Q: What does HSE06 on r2SCAN+rVV10 geometries give for the 180° domain wall on (010) in polar orthorhombic (Pca21) ZrO2 (with the tetragonal pattern reversed and the polar layers in register, which is locally Pbca, at -2% biaxial strain across the polar axis) (remark: not checked against measurements)?
A: The wall energy is -42.1 mJ/m² and the barrier for the whole wall to move one step (with oxygen crossing the cation plane) is 196.2 mJ/m².

Q: What does GGA-PBEsol give for an (010)-oriented 180° domain boundary in polar orthorhombic HfO2, space group Pca2_1 (Pbca-like wall (tetragonal pattern reversed, polar layers in register), +2% biaxial strain across the polar axis) (remark: not checked against measurements)?
A: The wall energy is 11.9 mJ/m², the barrier for the whole wall to move one step (with oxygen crossing the cation plane) is 248.4 mJ/m² and the change in polarization across the wall (with oxygen crossing the cation plane) is 140.6 μC/cm².